Computed values

* α-aluminium oxide, cobalt interstitial, overall spin moment 1 μB when the defect charge is 0, 0 μB when it is -1: DD-r²SCAN (remark: one charge is never the lowest (negative U)) (0/-) acceptor level above the valence band 8.88 eV, (0/-) acceptor level below the conduction band 1.27 eV
* Hf adatom on free-standing monolayer 2H-WSe2: HSE (remark: the same atoms are lower as another defect; such values missed their lab check) (+/0) donor level above the valence band 1.26 eV, (+/0) donor level below the conduction band 0.81 eV, ε(+1/0) − E_vac -4.21 eV, (0/-) acceptor level above the valence band 2.30 eV, (0/-) acceptor level below the conduction band -0.23 eV, ε(0/-1) − E_vac -3.17 eV
* monoclinic hafnium dioxide (space group P2_1/c, #14), fluorine-for-oxygen substitution next to a carbon-for-oxygen substitution, ground-state structure at each charge state q: HSE (remark: the pair may not be bound; not checked against measurements) (4+/2+) transition level above the valence band 2.59 eV
* In-site Cd in free-standing InSe single layer: r²SCAN+rVV10 (remark: such values missed their lab check) (+/0) donor level above the valence band 0.16 eV, (+/0) donor level below the conduction band 1.91 eV, ε(+1/0) − E_vac -6.11 eV, (0/-) acceptor level above the valence band 0.81 eV, (0/-) acceptor level below the conduction band 1.26 eV, ε(0/-1) − E_vac -5.46 eV
* Si (elemental silicon), carbon interstitial next to substitutional arsenic, ground-state structure at each charge state q: r²SCAN (+/0) donor level above the valence band 0.46 eV, pressure derivative of the (+1/0) level position above the valence-band maximum -9 meV/GPa, d[EC − ε(+1/0)]/dP -9 meV/GPa
* zinc-blende boron monophosphide, yttrium-for-boron substitution: DD-RSH-CAM (+/0) donor level above the valence band 0.85 eV, (+/0) donor level below the conduction band 1.10 eV
* zinc-blende InP (space group F-43m), B on In's site next to interstitial H, in its lowest form at each charge: r²SCAN (+/-) transition level above the valence band 0.77 eV, pressure derivative of the (+1/-1) level position above the valence-band maximum -29 meV/GPa, d[EC − ε(+1/-1)]/dP 115 meV/GPa
* an extra In atom in hydrogenated amorphous silicon nitride (SiN:H) with 20% H, mean over cells' lowest sites: HSE06 on r²SCAN geometries (remark: not checked against measurements; the glass is a bond-switching model; the guest binds to a flaw of the glass in some cells) (3+/+) transition level above the valence band 0.90 eV, (+/0) donor level above the valence band 3.33 eV
* substitutional defect (CO)_N in an unsupported h-BN monolayer: rev-vdW-DF2 (remark: such values missed their lab check) (+/0) donor level above the valence band -0.24 eV, ε(+1/0) − E_vac -6.21 eV, (0/-) acceptor level above the valence band 2.35 eV, ε(0/-1) − E_vac -3.62 eV
* GaN (gallium(III) nitride), copper-for-gallium substitution, ground-state structure at each charge state q: HSE (remark: not checked against measurements) (0/-) acceptor level above the valence band 1.03 eV, pressure derivative of the (0/-1) level position above the valence-band maximum 8 meV/GPa, d[EC − ε(0/-1)]/dP 30 meV/GPa
* 4H-carborundum, rhenium-for-silicon substitution, substitutional site 2b, coordination number 4 with C ligands, mean bond length at the site 1.89 Å: r²SCAN with HSE06 band edges (remark: spin-orbit coupling matters here, and is left out; less sure for a partly filled d or f shell; the host's gap may be too narrow) (2+/+) double donor level above the valence band 0.39 eV, (2+/+) double donor level below the conduction band 2.75 eV, (+/0) donor level above the valence band 2.08 eV, (+/0) donor level below the conduction band 1.06 eV, (0/-) acceptor level above the valence band 2.67 eV, (0/-) acceptor level below the conduction band 0.47 eV
* Ru adatom on free-standing monolayer 2H-MoS2: dielectric-dependent range-separated hybrid r²SCAN (remark: such values missed their lab check) (+/0) donor level above the valence band 1.16 eV, (+/0) donor level below the conduction band 1.60 eV, ε(+1/0) − E_vac -5.50 eV, (0/-) acceptor level above the valence band 2.21 eV, (0/-) acceptor level below the conduction band 0.54 eV, ε(0/-1) − E_vac -4.45 eV
* substitutional Cl at one S site next to a vacant S site in the same S plane of freestanding single-layer 2H-WS2: r²SCAN+rVV10 (remark: such values missed their lab check) (+/0) donor level above the valence band 0.78 eV, (+/0) donor level below the conduction band 1.19 eV, ε(+1/0) − E_vac -5.17 eV, (0/-) acceptor level above the valence band 1.83 eV, (0/-) acceptor level below the conduction band 0.14 eV, ε(0/-1) − E_vac -4.12 eV
* AlN (aluminium nitride), silicon-for-aluminum substitution next to an oxygen-for-nitrogen substitution, ground-state structure at each charge state q: DD-r²SCAN (remark: not checked against measurements) (0/-) acceptor level above the valence band 6.13 eV, pressure derivative of the (0/-1) level position above the valence-band maximum 5 meV/GPa, d[EC − ε(0/-1)]/dP 39 meV/GPa
* β-Si3N4 (space group P63/m), Se on N's site, on the 2c site with 3 Si neighbours at a mean 1.73 Å: G0W0@r²SCAN + r²SCAN relaxation energies (remark: the host's gap may be too narrow; not converged with the cell's size; not checked against measurements) (2+/+) double donor level above the valence band 0.46 eV, (+/-) transition level above the valence band 4.15 eV
* interstitial Mo in a-SiCN:H with 39 at.% H, averaged over the lowest-energy site in each cell: r²SCAN (remark: not checked against measurements; the glass is a bond-switching model; inside a band) (3+/2+) triple donor level above the valence band -0.47 eV
* sinoite (disilicon dinitride oxide), chromium-for-silicon substitution, ground-state structure at each charge state q: HSE (remark: not checked against measurements) (-/2-) double acceptor level above the valence band 5.06 eV, pressure derivative of the (-1/-2) level position above the valence-band maximum 31 meV/GPa, d[EC − ε(-1/-2)]/dP 26 meV/GPa
* extra Ga atom in porous organosilicate dielectric (SiCOH) with 2 CH3 : 3 Si, averaged over the lowest-energy site in each cell: PBEsol on r²SCAN geometries (remark: not checked against measurements; the glass is a bond-switching model; inside a band) (2+/+) double donor level above the valence band -0.74 eV
* inverse spinel dizinc stannate (space group P4_122, #91), antimony-for-zinc substitution, 4c Wyckoff site, 4 O neighbors, mean distance 1.99 Å: HSE06 + a hydrogenic model with r²SCAN's band mass (remark: the host's gap may be too narrow) (+/0) donor level above the valence band 3.30 eV, (+/0) donor level below the conduction band 0.03 eV
* in-plane V_S–V_S divacancy in free-standing monolayer 1T-PtS2: dielectric-dependent range-separated hybrid r²SCAN (remark: an unsure charge correction; a charge is only barely stable; such values missed their lab check) (2+/+) double donor level above the valence band 0.01 eV, (2+/+) double donor level below the conduction band 3.15 eV, ε(+2/+1) − E_vac -7.26 eV
* Ge (germanium), manganese interstitial: r²SCAN with HSE06 band edges (remark: an unsure finite-size correction; a lower state may be missing; spin-orbit coupling matters here, and is left out; less sure for a partly filled d or f shell; a charge may not be stable; this method missed its lab check) (2+/+) double donor level above the valence band 0.28 eV, (2+/+) double donor level below the conduction band 0.48 eV
* two adjacent S vacancies across the layer in suspended single-layer 1T-SnS2: r²SCAN+rVV10+SOC (remark: such values missed their lab check) (0/-) acceptor level above the valence band 2.30 eV, (0/-) acceptor level below the conduction band -0.35 eV, ε(0/-1) − E_vac -4.81 eV, (-/2-) double acceptor level above the valence band 2.68 eV, (-/2-) double acceptor level below the conduction band -0.73 eV, ε(-1/-2) − E_vac -4.43 eV
* cubic diamond (carbon), substitutional niobium: r²SCAN with HSE06 band edges (remark: less sure for a partly filled d or f shell; the host's gap may be too narrow) (+/0) donor level above the valence band 2.53 eV, (+/0) donor level below the conduction band 2.77 eV
* Mo_Zr in free-standing monolayer 1T-ZrS2: rev-vdW-DF2 (remark: such values missed their lab check) (2+/+) double donor level above the valence band -0.03 eV, (2+/+) double donor level below the conduction band 1.17 eV, ε(+2/+1) − E_vac -6.63 eV, (+/0) donor level above the valence band 0.31 eV, (+/0) donor level below the conduction band 0.82 eV, ε(+1/0) − E_vac -6.28 eV